Calculated properties

PbAs2O6 (space group P-31m) by r2SCAN+rVV10 -> density-of-states mass of the electrons 0.38 mₑ, electron mass in the lightest direction 0.37 mₑ, electron mass in the heaviest direction 0.42 mₑ, electrons' distance to the next band at their edge 2.24 eV, density-of-states mass of the holes 1.09 mₑ, hole mass in the lightest direction 0.39 mₑ
rubidium hexafluorotitanate (space group P-3m1) by r2SCAN+rVV10 -> density-of-states mass of the electrons 35.97 mₑ, electron mass in the lightest direction 33.09 mₑ, electrons' distance to the next band at their edge 0.05 eV, density-of-states mass of the holes 32.15 mₑ, hole mass in the lightest direction 14.22 mₑ, hole mass in the heaviest direction 17.27 mₑ
YLF (space group I4_1/a) by r2SCAN+rVV10 -> density-of-states mass of the electrons 6.13 mₑ, electron mass in the lightest direction 9.79 mₑ, electron mass in the heaviest direction 12.81 mₑ, electrons' distance to the next band at their edge 0.13 eV, density-of-states mass of the holes 20.62 mₑ, hole mass in the lightest direction 8.36 mₑ
Tl2InGaF6 (space group Fm-3m) by r2SCAN+rVV10 -> density-of-states mass of the electrons 1.82 mₑ, electron mass in the lightest direction 0.57 mₑ, electron mass in the heaviest direction 0.57 mₑ, electrons' distance to the next band at their edge 1.53 eV, density-of-states mass of the holes 9.94 mₑ, hole mass in the lightest direction 3.82 mₑ
HgTh(AsO4)2 (space group I-4) by r2SCAN+rVV10 -> density-of-states mass of the electrons 0.36 mₑ, electron mass in the lightest direction 0.37 mₑ, electron mass in the heaviest direction 0.37 mₑ, electrons' distance to the next band at their edge 2.92 eV, density-of-states mass of the holes 10.92 mₑ, hole mass in the lightest direction 4.21 mₑ
cadmium metaarsenate (space group P-31m) by r2SCAN+rVV10 -> density-of-states mass of the electrons 0.29 mₑ, electron mass in the lightest direction 0.28 mₑ, electron mass in the heaviest direction 0.34 mₑ, electrons' distance to the next band at their edge 2.94 eV, density-of-states mass of the holes 7.30 mₑ, hole mass in the lightest direction 1.51 mₑ
K2CdI2F2 (space group I4/mmm) by r²SCAN -> density-of-states mass of the electrons 0.46 mₑ, electron mass in the lightest direction 0.34 mₑ, electron mass in the heaviest direction 0.56 mₑ, electrons' distance to the next band at their edge 3.17 eV, density-of-states mass of the holes 4.63 mₑ, hole mass in the lightest direction 1.71 mₑ
MgIn2O2Cl4 (space group C2/m) by r²SCAN -> density-of-states mass of the electrons 0.47 mₑ, electron mass in the lightest direction 0.38 mₑ, electron mass in the heaviest direction 0.58 mₑ, electrons' distance to the next band at their edge 1.80 eV, density-of-states mass of the holes 7.38 mₑ, hole mass in the lightest direction 2.84 mₑ
PbLaCuS3 (space group Pnma) by r2SCAN+rVV10 -> density-of-states mass of the electrons 1.06 mₑ, electron mass in the lightest direction 0.22 mₑ, electron mass in the heaviest direction 9.65 mₑ, electrons' distance to the next band at their edge 0.02 eV, density-of-states mass of the holes 5.97 mₑ, hole mass in the lightest direction 2.28 mₑ
beryllium tungstate (space group I-4) by r²SCAN -> density-of-states mass of the electrons 9.52 mₑ, electron mass in the lightest direction 3.03 mₑ, electron mass in the heaviest direction 4.09 mₑ, electrons' distance to the next band at their edge 0.66 eV, density-of-states mass of the holes 10.60 mₑ, hole mass in the lightest direction 3.04 mₑ
α-quartz-type GaAsO4 (space group P3121) by r2SCAN+rVV10 -> density-of-states mass of the electrons 0.42 mₑ, electron mass in the lightest direction 0.39 mₑ, electron mass in the heaviest direction 0.44 mₑ, electrons' distance to the next band at their edge 1.94 eV, density-of-states mass of the holes 26.44 mₑ, hole mass in the lightest direction 9.98 mₑ
HgTi(AsO4)2 (space group C2/m) by r2SCAN+rVV10 -> density-of-states mass of the electrons 3.43 mₑ, electron mass in the lightest direction 0.94 mₑ, electron mass in the heaviest direction 41.64 mₑ, electrons' distance to the next band at their edge 0.54 eV, density-of-states mass of the holes 2.72 mₑ, hole mass in the lightest direction 1.76 mₑ